Computed values

We ran r²SCAN+rVV10 on an MFM capacitor at V = 0 (film: Pca21 Hf0.5Zr0.5O2 (001), both electrodes: Mo (110)) (8 cation planes thick, ordered alloy, bcc Mo strained to fit the film, abrupt single-domain model, polarization counted from cubic fluorite, with 1 O added for each outermost cation at its top interface, polarized away from the top interface, planes counted from the interface that the polarization points away from) (remark: not checked against measurements) and found that its out-of-plane component of the cation–anion relative polar displacement for cation layer 7 is 0.27 Å.